Computed values

[GGA-PBEsol] orthorhombic Zr2CoSi [Pmc21, #26], neutral Si vacancy, 32-atom cell, from the pure elements: formation energy = 3.27 eV
[HSE06 hybrid DFT] tetragonal SrIrSi [P4/nmm, #129], neutral Sr vacancy, 24-atom cell, from the pure elements (remark: doubtful: it includes the strain energy of another functional's geometry): formation energy = 2.55 eV
[rVV10] Hf2SnSe6 [C2/m], neutral Se vacancy (next to 3 Hf), 27-atom cell, from the pure elements: formation energy = 2.01 eV
[GGA-PBEsol] orthorhombic CdZn3Se4 [Pmm2, #25], neutral Se vacancy (next to 1 Cd and 3 Zn), 32-atom cell, from the pure elements: formation energy = 3.09 eV
[HSE06 hybrid DFT] hexagonal NaCaLuH6 [P-6, #174], neutral H vacancy (10-fold site), 27-atom cell, from the pure elements: formation energy = 1.37 eV
[MACE-MPA-0 (machine-learned potential)] orthorhombic Ta2Rh3 [Fdd2, #43], neutral O at an interstitial site, 30-atom cell, Rh-rich: formation energy = -1.36 eV
[HSE06+D3(BJ)] CuN3C3H4Cl [P-1], neutral Cu-on-C antisite (site 1 of 3), 24-atom cell, from the pure elements (remark: doubtful: it includes the strain energy of another functional's geometry): formation energy = 3.72 eV
[SevenNet-l3i5 (machine-learned potential)] triclinic Sn3Ge3STe5 [P1, #1], neutral native S interstitial, 24-atom cell, from the pure elements (remark: doubtful): formation energy = 0.89 eV
[GGA-PBEsol] tetragonal Ba2MgAu4Ge3 [P-4m2, #115], neutral native Mg interstitial, 30-atom cell, from the pure elements: formation energy = 1.07 eV
[GGA-PBEsol] Mg2Cu [Fddd], neutral Cu-on-Mg antisite (site 2 of 2), 36-atom cell, Cu-rich: formation energy = 0.33 eV
[r2SCAN meta-GGA] ScHfCuGa [F-43m], neutral Hf vacancy, 32-atom cell, from the pure elements (remark: doubtful): formation energy = 1.49 eV
[GGA-PBEsol] monoclinic Sn4GeSi7 [Cm, #8], neutral Sn vacancy (site 4 of 4), 36-atom cell, from the pure elements (remark: doubtful: it relaxed to a cell whose proportions differ from the given one's by over 8%): formation energy = 0.60 eV
[HSE06 hybrid DFT] monoclinic Sr2IrGa2 [C2/m, #12], neutral Sr vacancy (next to 5 Ga and 3 Ir), 30-atom cell, from the pure elements (remark: doubtful: it includes the strain energy of another functional's geometry): formation energy = 2.20 eV
[DFT-LDA] monoclinic strontium disulfide (SrS2) [C2/c, #15], neutral native S interstitial, 24-atom cell, Sr-rich (remark: doubtful: it includes the strain energy of another functional's geometry): formation energy = 2.80 eV
[HSE06+D3(BJ)] Hf3TiSSe7 [P3m1], neutral Ti-on-Hf antisite (site 2 of 3), 36-atom cell, from the pure elements (remark: doubtful: it includes the strain energy of another functional's geometry): formation energy = 0.99 eV
[GGA-PBEsol] tetragonal CsCu4S3 [P4/mmm, #123], neutral O at an interstitial site, 32-atom cell, from the pure elements: formation energy = -0.99 eV
[r2SCAN+D3(BJ)] K2CuBr3 [Pnma], neutral K interstitial, 48-atom cell, from the pure elements (remark: doubtful: it includes the strain energy of another functional's geometry): formation energy = 1.02 eV
[DFT-LDA] monoclinic In3PAsSb [Pm, #6], neutral As vacancy (site 2 of 2), 24-atom cell, from the pure elements (remark: doubtful: it includes the strain energy of another functional's geometry): formation energy = 2.37 eV
[SevenNet-l3i5 (machine-learned potential)] tetragonal Cd5STe4 [I-4m2, #119], neutral native Te interstitial, 30-atom cell, from the pure elements: formation energy = 1.47 eV
[BEEF-vdW] rhombohedral MgY3Zn4 [R-3m, #166], neutral Y antisite on the Zn site (14-fold site), 32-atom cell, from the pure elements (remark: doubtful: it includes the strain energy of another functional's geometry): formation energy = 2.02 eV
[MS1] rhombohedral Mg4Au2In [R-3m, #166], neutral native Mg interstitial, 28-atom cell, from the pure elements: formation energy = -0.03 eV
[optB88-vdW] trigonal HfSn4S6Se4 [P3m1, #156], neutral S vacancy (site 3 of 6), 45-atom cell, from the pure elements (remark: doubtful: it includes the strain energy of another functional's geometry): formation energy = 1.39 eV
[AM05] orthorhombic KCuHfS3 [Cmcm, #63], neutral Cu antisite on the Hf site, 36-atom cell, from the pure elements (remark: doubtful: it includes the strain energy of another functional's geometry): formation energy = 6.46 eV
[MACE-MPA-0 (machine-learned potential)] trigonal Pt3S2Se2Te2 [P3m1, #156], neutral Pt antisite on the Te site (site 2 of 2), 36-atom cell, from the pure elements (remark: doubtful: it includes the strain energy of another functional's geometry): formation energy = 1.31 eV